crystal  space group  case  theory  lowest optical phonon at the zone centre (negative if imaginary) [cm⁻¹]
Sn2PtS3Se3  #156  -2.4% uniaxial strain along [0001]  PET-OMat-S+D3(BJ) (machine-learned potential)  29.34
TlCl2Br  #8  -  r²SCAN+D3(BJ)  37.06
K2CdF6  #225  -  DFT-LDA  71.43
Si5Ge3Sn2  #160  at 1 GPa  GGA-PBEsol  38.27
In2Al3P4Sb  #160  -1% biaxial strain in the (11-20) plane  GGA-PBEsol  39.32
Ti3AlC  Pm-3m  -  SevenNet-l3i5 (machine-learned potential)  179.2
H4SnAs2F2  #12  -  rVV10  -113.3
Fe2Pt2Al  #12  -  GGA-PBEsol  112.5